Simulation summary

formula & symmetry & method & result \\
\hline
SnHf$_{3}$ & I4/mmm, tetragonal & r²SCAN & mass per unit volume 12.48 g/cm³; energy above the convex hull of competing phases 14 meV/atom; cohesive energy of the solid 5.86 eV/atom; DOS at E$_{F}$ 0.56 per eV per atom \\
Sc$_{4}$Ba$_{3}$O$_{9}$ & R$\bar{3}$m, rhombohedral & r²SCAN & mass per unit volume 5.30 g/cm³; energy above the convex hull of competing phases -14 meV/atom; cohesive energy of the solid 6.51 eV/atom \\
K$_{2}$B$_{2}$Se$_{7}$ & C2/c, monoclinic & r²SCAN & mass per unit volume 3.66 g/cm³; energy above the convex hull of competing phases -28 meV/atom; cohesive energy of the solid 3.50 eV/atom \\
Sn$_{2}$Li$_{2}$S$_{3}$ & C2/m, monoclinic & r2SCAN+rVV10 & mass per unit volume 3.37 g/cm³; energy above the convex hull of competing phases 98 meV/atom; cohesive energy of the solid 3.60 eV/atom \\